Computed values

## amorphous SiO2 bearing 1.4 free OH groups per nm², ligand transfer O* + WOF4 → O-WOF3* + F*, which hands F to a top Si atom (originally bonded to 4 O), lateral cell area of 1.45 nm²
r2SCAN+rVV10 results
remark: one patch of a glass that a learned potential made; the site is in a strained three-membered ring; the surface is metastable, as it has a lower form
r(F-Si) at the TS, bond formed: 1.87 Å
r(W-O) at the TS, bond formed: 2.11 Å
interatomic W-F distance in the activated complex (bond cleaved by the reaction): 2.04 Å
lower bound on the imaginary frequency of the transition state: 121 cm⁻¹

## 2H-WS2 (P63/mmc), C on S's site next to a vacancy of S, 2H polytype, at the measured lattice, charge 0, C3v symmetry
DFT (PBEsol) results
mean C–W distance (defect C to 3 W neighbours): 1.971 Å

## Ir (Fm-3m), Cu on one Ir site paired with O displaced from the center of a second, vacant Ir site, 2.89 Å pair in a 108-site cell, parent sites 2.72 Å apart, 1 host atom common to both first shells, O–Ir coordination number 3
DFT (r2SCAN) results
V_rel(pair) − ΣV_rel(isolated defects): 0.3 Å³
max. displacement of a matrix atom: 0.12 Å
Bader charge on Cu: 0.39 e
nearest Cu–Ir separation: 2.68 Å
Cu off-site displacement: 0.03 Å
Bader charge on O: -0.79 e

## 2H-MoS2 (P63/mmc), F on S's site next to N on S's site, 2H polytype, at the measured lattice, charge 0, C3v symmetry, local vibrational mode: the highest of 3
DFT (r2SCAN) results
mode kinetic energy fraction on the defect N: 0.80
mode kinetic energy fraction on the defect F: 0.14
fraction of the mode's kinetic energy on a Mo atom 1.97 Å from the defect's N atom: 0.02
angle between the c axis and the displacement of the defect N atom: 5 degrees

## Si32P4O74 model of phosphosilicate glass with one phosphorus atom per eight silicon atoms, reaction P-O + H2S → P-SH + H-O of one molecule with one P-O bond, one typical site, d(P–O) = 1.55 Å, ∠P–O–Si = 152°, attacked P coordination 4 O, leaving O coordination 1 P + 1 Si
PBE0-D3(BJ) on r2SCAN+rVV10 geometries results
remark: the glass is a bond-switching model; the highest of 2 saddles; a higher saddle may lie on the way
calculated Eg(Γ) at the transition state: 7.09 eV

## GaAs, tin-oxygen pair (Sn_Ga–O_As), charge +1, spin 1/2, about C3v symmetry, nucleus: Sn with 3 As at 2.61 Å and 1 O at 2.97 Å, part of the defect and with the most spin
hybrid DFT (HSE06) results
remark: this charge is never the stable one
net spin within the atom's Voronoi cell: 0.394 electrons
local s-channel spin population (PAW-sphere projection): 0.105 electrons
p-projected spin magnetization within the atom's PAW sphere: 0.180 electrons
d-orbital spin population in the atom's PAW sphere: -0.002 electrons
f component of the site's PAW-sphere spin magnetisation: 0.002 electrons

## Cu(P(CH3)3)(acac) adsorbed on Al/Cu-terminated η2-CuAl(001) (axes b < c < a), acac: acetylacetonate
rev-vdW-DF2 results
Cu–P bond length in the adsorbate: 2.24 Å
longest C-P bond length in the adsorbate: 1.84 Å

## rutile GeO2 (P42/mnm), Hg on Ge's site, net spin 1 μB at charge -1 and 0 μB at charge -2
DD-r2SCAN + one-dimensional multiphonon theory with HSE06 coupling results
remark: other routes probably dominate; such values missed their lab check badly, and real capture can be far faster
electron capture cross-section σn at 300 K via direct multiphonon emission, defect charge q = -1 before capture: 1.6e-22 cm²

## initially bare Al(100), then modified (added O: 3.1 per nm²), recoil ejection of O from the surface, kick along the outward normal to the O atom, which has 3 O-Al bonds to the surface and is outermost, 1.27 nm² cell at 0 K, one trajectory after a recoil of 10.07 eV
r2SCAN molecular dynamics results
sphere-integrated magnetic moment on the O after 4.98 fs: 0.00 μB
sphere-integrated magnetic moment on the O after 10.54 fs: 0.00 μB
sphere-integrated magnetic moment on the O after 16.14 fs: 0.64 μB
sphere-integrated magnetic moment on the O after 24.48 fs: 1.01 μB
sphere-integrated magnetic moment on the O after 34.44 fs: 1.13 μB
sphere-integrated magnetic moment on the O after 44.01 fs: 1.19 μB

## amorphous In-Ga-Zn oxide (In:Ga:Zn = 1:4:1), O atom (bonded to 3 Ga; to 1 In and 3 Ga without the defect; 3.03 Å from the defect) at an O vacancy (charge 0; the missing O was bonded to 3 In and 1 Ga; nearest metals Ga at 1.6 Å, In at 1.8 Å, In at 2.6 Å, In at 2.7 Å and Ga at 3.2 Å)
LAK on r2SCAN geometries results
remark: such values missed their lab check; a learned potential made the glass
nuclear quadrupole coupling constant C_Q of ¹⁷O: 3.25 MHz

## interstitial Ir atom in a-SiC:H with 42% H, charge 0 e, most stable site in each amorphous cell, cell-averaged
HSE06 on r2SCAN geometries results
remark: not checked against measurements; the glass is a bond-switching model; charge or spin leaves the guest in some cells
solution energy relative to a free iridium atom: -5.69 eV

## α-In2Se3-type monolayer of GaInS2Se with S-Ga-Se-In-S stacking from the bottom, AbCaB phase, octahedral–octahedral, middle anion central, in-plane lattice held at the polar value, zero at the polar form with the fourfold cation beneath
r2SCAN+rVV10 results
remark: not checked against measurements
relative energy (polar phase set to zero): 373.65 meV per 5-atom cell

## bare RuO2(110), etch step *OH + *OH → *O + H2O(g) (H2O forming from OH and a neighbouring OH; once the site has reacted with 2 HBr), 1.18 nm² cell
RPBE//r2SCAN+rVV10 results
remark: not checked against measurements; its electronic state is in doubt; r2SCAN+rVV10's magnetism here may be an artefact; the initial surface may have a lower form
energy barrier: 1.88 eV
transition-state energy relative to the adsorbed products: 1.06 eV

## a shorted capacitor of polar (Pca21) ZrO2 (111) between Ru(0001) electrodes, 6 cation planes thick, hcp Ru strained to fit the film, abrupt single-domain model, polarization counted from cubic fluorite, with 1 O added for each outermost cation at its top interface, polarized away from the top interface
TASK on r2SCAN+rVV10 geometries results
remark: the same calculation in HSE06 missed its lab check
electron barrier Φe at the interface with negative bound polarization charge: 2.96 eV
Φn (P pointing toward the interface): 2.28 eV
hole Schottky barrier height with polarization pointing away from the interface: 2.14 eV
p-type SBH (polarization into the interface): 2.81 eV

## Mo (Im-3m), atomic sulfur adsorbed on the (110) surface, unreconstructed vicinal (5 4 -1) surface, steps along [1-11], terrace width 11.5 Å, one S per 8.1 Å of step length, S at a step site, bound to 2 step-edge and 1 step-foot Mo atoms
DFT (PBEsol) results
height h above the ideal (unrelaxed) step edge: 0.27 Å
lateral position relative to the bulk-terminated step edge (lower-terrace side positive): 1.76 Å
nearest S–Mo separation: 2.38 Å

## diamond cubic Si (Fd-3m), C on Si's site next to C on Si's site, net spin 1 μB at charge -1 and 0 μB at charge -2
r2SCAN + one-dimensional multiphonon theory with HSE06 coupling results
remark: the pair isn't bound at some charges; such values missed their lab check badly, and real capture can be far faster
electron capture cross-section σn at 300 K via direct multiphonon emission, defect charge q = -1 before capture: 4.7e-17 cm²

## SiH3SiHSiH3 on Si-terminated TaSi2(10-12) with 7.9 Br atoms per nm² preadsorbed, simulation cell of 1.53 nm² in the surface plane
rev-vdW-DF2 results
remark: the surface itself rearranges; an adsorbed state may be short-lived; the layer has a lower arrangement that the search missed; may include a further rebuilding of the surface
sum of net atomic Bader charges over the adsorbate: 0.12 e
work function change upon adsorption, ΔΦ: 0.05 eV
highest harmonic wavenumber of the adsorbate: 2195 cm⁻¹

## alpha-AlF3, silver in an interstitial position (Ag_i)
r2SCAN with HSE06 band edges results
remark: a lower state may be missing; the carriers may be the host's own; a charge may not be stable; a further charge may be stable
highest stable defect charge state: 2 e

## bilayer of GaSe-type Ga2SSe (S-Ga-Ga-Se from the bottom) in AbbA CbbC stacking, stacking written from the bottom layer up, anion sites capitalized
rev-vdW-DF2 results
remark: not checked against measurements
vacuum-aligned VBM (upper-side vacuum): -5.623 eV
EC − E_vac,top: -4.062 eV

## amorphous As2Se3, reaction Se-Se + HF → Se-F + H-Se of one molecule with one Se-Se bond, mean over 3 typical bonds
PBE0-D3(BJ) on r2SCAN+rVV10 geometries results
remark: the same calculation in r2SCAN+rVV10 missed its lab check on reaction energies; a learned potential made the glass; many such bonds gave no path; at some sites the attacked bond doesn't fully break
ΔEr with respect to the isolated gas molecule and the empty glass host (exothermic if < 0): 1.49 eV

## ZrO2:(Ca,Mo) in the polar Pca2₁ phase, on 6.25% and 6.25% of cation sites respectively, relaxed lattice parameters and positions (zero stress), one Zr28Ca2Mo2O64 SQS, no configurational averaging
DFT (PBEsol) results
remark: not checked against measurements
unit-cell edge length a: 5.260 Å
b-axis lattice constant: 5.057 Å
lattice parameter c: 5.082 Å

## Ru(0001), with a full layer of H in fcc hollows, F atom (bonded to Si; one of 2 alike) of intact adsorbed SiF2, coverage 0.99 per nm²
r2SCAN+rVV10 results
remark: a bond of the surface opens
length of the F–Si bond: 1.59 Å
vertical position with respect to the top non-H surface atom prior to adsorption: 3.2 Å

## unsupported 6-cation-layer ZrO2 (101) slab cleaved from the tetragonal P42/nmc phase, bare surfaces, dopants in the topmost cation plane, 1 Ta_Zr and 1 N_O per 45 Å² cell, indexing cell 3.6 × 3.6 × 5.2 Å
one-shot HSE06 on r2SCAN+rVV10 orbitals and geometries results
remark: not checked against measurements; the k-mesh can miss a band edge
IE (dopant-side face): 7.47 eV
ionization energy I of the face farther from the dopants: 7.57 eV
surface electron affinity on the side of the slab closer to the dopants: 2.33 eV
χ (surface far from the dopants): 2.43 eV
calculated bandgap (counting any surface states): 5.1 eV

## hydroxylated m-HfO2(-111) termination (per nm²: 2.3 terminal OH, 2.3 μ-OH, 2.3 H2O), surface Hf atom (bonded to 6 O, and to F of the adsorbate; 1.8 Å below the adsorbate-free surface's top heavy atom; one of 2 alike) beside reacted XeF2 (split into Xe (with no bond to the surface) and 2 × F (on Hf)), adsorbate coverage of 0.76 per nm²
r2SCAN ΔSCF on r2SCAN+rVV10 geometries results
remark: its lab check passed, but had no case like this; other products may be lower; less sure for a transition metal in a compound
Hf 4f7/2 binding energy shift relative to the substrate peak: 0.18 eV
Hf 4f7/2 BE shift from the substrate line (initial-state part only): -0.05 eV
final-state contribution to the Hf 4f7/2 core-level shift relative to the substrate peak: 0.23 eV

## beta-Ga2O3, titanium-lithium pair (Ti_Ga–Li_Ga), charge +2, spin 3/2, on the Ga site with 4 O at a mean 1.84 Å and the Ga site with 6 O at a mean 2.00 Å, about Cs symmetry, nucleus: Ga with 6 O at 1.93 to 2.06 Å, 4.4 Å from the atom with the most spin, mean of 2 alike
DD-PBE0 on HSE06 geometries results
remark: the ground state is unsure; the sign means little, as η is near 1
e²qQ/h for ⁶⁹Ga: 10.8 MHz

## gaseous GeHCl, name: chlorogermylene
binary-encounter-Bethe (BEB) theory on G0W0 levels//ωB97X-D3(BJ) results
remark: not checked against measurements
total electron-impact ionization cross section at 10 eV: 0.0579 Å²
total electron-impact ionization cross section at 12 eV: 0.474 Å²
total electron-impact ionization cross section at 15 eV: 1.84 Å²
total electron-impact ionization cross section at 20 eV: 3.87 Å²
total electron-impact ionization cross section at 30 eV: 6.33 Å²
total electron-impact ionization cross section at 50 eV: 7.83 Å²

## am-InGaZnO4 with a surface OH concentration of 6.9 per nm², surface O atom (bonded to Zn and Ga, and to Si of the adsorbate; 0.5 Å below the adsorbate-free surface's top heavy atom) beside intact adsorbed SiH2(NHtBu)2, adsorbate coverage of 0.43 per nm²
HSE06 ΔSCF on r2SCAN+rVV10 geometries results
remark: its lab check passed, but had no case like this; one small patch, and a learned potential made the glass; the surface is metastable, as it has a lower form; a bond of the surface opens
EB(O 1s) (adsorbate-free surface E_vac = 0, calibrated to one experimental line): 535.39 eV
O 1s binding energy shift relative to the substrate peak: 0.85 eV

## gas-phase dissociation Te(OH)(OtBu)⁺ → Te(OtBu) + OH⁺
ωB97M-V//ωB97X-D3(BJ) results
remark: not checked against measurements
fragmentation energy at 0 K: 7.99 eV

## solid Ga(C9H16NO2)3 (C9H16NO2 has SMILES CCOCCN=C(C)C=C(C)[O-]), molecular solid, space group: P21/c, formula units per primitive cell: 4
r2SCAN-D4//rev-vdW-DF2 results
remark: the same calculation in rev-vdW-DF2 missed its lab check on differences between like compounds
energy of sublimation in the static-lattice approximation: 153.5 kJ mol⁻¹
enthalpy of sublimation at 298 K, estimated as the static sublimation energy minus 2RT: 148.6 kJ mol⁻¹
ΔE_disp (D4 part of the static sublimation energy): 105.4 kJ mol⁻¹

## interstitial C at the coincidence interface of C54 TiSi2(001) with two sheets of graphene, 1 solute/0.59 nm², 1:4 surface cells, twisted by 0.1°, graphene strained by -2.8% and -3.4% in plane, shortest axis a and longest c
RPBE+D4 results
remark: the same calculation in r2SCAN missed its lab check; an idealized interface, with no sites tried inside the graphene; may depend strongly on the coverage; the fracture surfaces are metastable
Δ(2γ_int) per solute atom in the Rice-Wang model, solute on the TiSi2 fracture surface (negative = embrittling): -0.72 eV

## gaseous InMe3(py), name: trimethyl(pyridine)indium
G0W0@ωB97X-D3(BJ)//ωB97X-D3(BJ) results
remark: not checked against measurements
ionisation energy of occupied level 8, counted from the highest, degenerate levels grouped: 14.6 eV
ionisation energy of occupied level 9, counted from the highest, degenerate levels grouped: 15.1 eV
ionisation energy of occupied level 10, counted from the highest, degenerate levels grouped: 15.7 eV
ionisation energy of occupied level 11, counted from the highest, degenerate levels grouped: 16.9 eV
ionisation energy of occupied level 12, counted from the highest, degenerate levels grouped: 16.9 eV
ionisation energy of occupied level 13, counted from the highest, degenerate levels grouped: 18.5 eV

## O3 adsorbed on Cu(100) bearing a half-monolayer c(2×2) Cl adlayer in fourfold hollow sites, coverage 0.99 per nm², reacted: split into O2 (unbound) and O (on Cu), 1 O-O bond opened
vdW-DF2 results
remark: not checked against measurements; other products may be lower
energy of reactive adsorption from the gas phase, negative for exothermic adsorption: -1.80 eV